Simulation summary

## AlTi2TaN4 (P6_3/mmc)
PBEsol results
computed electronic band gap: 0.00 eV

## Ca16La7ZnSb8O48 (P1)
r2SCAN results
remark: the magnetic order is undecided
largest atom-resolved magnetic moment: 0.10 μ_B
Js: 0.01 T
unsigned degree of spin polarisation at EF: 80 %

## LiCdZn7GaSe2S8 (P2_1)
r2SCAN results
D_calc: 4.23 g/cm3
E_hull (compound itself excluded from the hull): 32 meV/atom
cohesive energy Ec: 3.18 eV/atom

## WAlGe (P3_212), slab: large
r2SCAN results
remark: −1.60 eV on another face
ΔE_O* (r2SCAN): -1.38 eV

## tungsten trioxide (Ima2)
HSE06 results
computed electronic band gap: 3.08 eV
measured: WO3 (P21/c): band gap = 2.7 eV

## Zr2Ta2W3O2 (I4/mmm), (109) surface plane
r²SCAN+rVV10 results
surface energy: 2.76 J/m²

## ordered YTe0.5Se0.5 (R3m), (01-12) surface plane
RPBE results
remark: on the Y side of (01−12), next to Y
Ea(N2(g) dissociative adsorption, RPBE): 0.17 eV
DFT-RPBE N2 dissociation barrier relative to the adsorbed molecule: 1.46 eV
transition-state energy ETS for dissociative adsorption of N2 with the RPBE functional: 0.17 eV
E_ads(dissociated N2, adjacent fragments, RPBE): -3.41 eV

## Hf3Sn2N2 (R-3m)
r2SCAN results
D_calc: 11.63 g/cm3
cohesive energy Ec: 6.13 eV/atom
Fermi-level density of states: 0.216 per eV per atom